formula  case  theory  remark  activation energy of the forward reaction [eV]
a Si dangling bond (backed by two Si and one O) near the interface of HfO2/nitrided SiO2 on Si(001)  0.4 Å into the Si from interface 4, the lower (001) face of Si against SiO2, total charge 0, reaction: Si• + H2 → Si-H + H  HSE06 hybrid DFT  one path at one site in one model; the released atom ends up bonded, not free; more than one step, with one saddle converged; this method missed its lab check  0.97